Compound	Theory	Ea from the adsorbed reactant [eV]
BH2* → BH* + H* on Rh(100)	RPBE//rev-vdW-DF2	0.11